Computed values

According to the Bethe-Salpeter equation for an X-ray absorption spectrum (on r²SCAN's bands), orthorhombic ZnCu$_{2}$GeSe$_{2}$S$_{2}$ (Pmn2$_{1}$) (remark: at one of S's 2 sites) has a cross-section at the first peak of the S K edge by the Bethe-Salpeter equation of 0.19 Mb. According to the Bethe-Salpeter equation for an X-ray absorption spectrum (on r²SCAN's bands), BiCdS2Cl (Pnma) (remark: at one of S's 2 sites) has a cross-section at the first peak of the S K edge by the Bethe-Salpeter equation of 0.34 Mb. According to the Bethe-Salpeter equation for an X-ray absorption spectrum (on r²SCAN's bands), rhombohedral LaKS$_{2}$ (R$\bar{3}$m) has a cross-section at the first peak of the S K edge by the Bethe-Salpeter equation of 0.21 Mb. At the the Bethe-Salpeter equation for an X-ray absorption spectrum (on r²SCAN's bands) level, orthorhombic AuLiS (Fddd) shows a cross-section at the first peak of the S K edge by the Bethe-Salpeter equation of 0.28 Mb. According to the Bethe-Salpeter equation for an X-ray absorption spectrum (on r²SCAN's bands), orthorhombic Tl$_{2}$P$_{2}$S$_{6}$ (Immm) (element: S, site: S1) has a cross-section at the first peak of the S K edge by the Bethe-Salpeter equation of 0.28 Mb. According to the Bethe-Salpeter equation for an X-ray absorption spectrum (on r²SCAN's bands), monoclinic In$_{2}$ZnCu$_{2}$S$_{5}$ (Cm) (remark: at one of S's 5 sites) has a cross-section at the first peak of the S K edge by the Bethe-Salpeter equation of 0.24 Mb. According to the Bethe-Salpeter equation for an X-ray absorption spectrum (on r²SCAN's bands), hexagonal ordered W$_{0.75}$Mo$_{0.25}$S$_{2}$ (P$\bar{6}$m2) has a cross-section at the first peak of the S K edge by the Bethe-Salpeter equation of 0.41 Mb. At the the Bethe-Salpeter equation for an X-ray absorption spectrum (on r²SCAN's bands) level, MoSeS (P-3m1) shows a cross-section at the first peak of the S K edge by the Bethe-Salpeter equation of 0.40 Mb. According to the Bethe-Salpeter equation for an X-ray absorption spectrum (on r²SCAN's bands), triclinic SnCdAg$_{2}$SeS$_{3}$ (P1) has a cross-section at the first peak of the S K edge by the Bethe-Salpeter equation of 0.17 Mb. According to the Bethe-Salpeter equation for an X-ray absorption spectrum (on r²SCAN's bands), ZnGaPS (R3m) has a cross-section at the first peak of the S K edge by the Bethe-Salpeter equation of 0.31 Mb. According to the Bethe-Salpeter equation for an X-ray absorption spectrum (on r²SCAN's bands), tetragonal GaHg$_{2}$AgS$_{4}$ (I$\bar{4}$2m) has a cross-section at the first peak of the S K edge by the Bethe-Salpeter equation of 0.24 Mb. At the the Bethe-Salpeter equation for an X-ray absorption spectrum (on r²SCAN's bands) level, Li9NS3 (Pm-3m) shows a cross-section at the first peak of the S K edge by the Bethe-Salpeter equation of 0.25 Mb.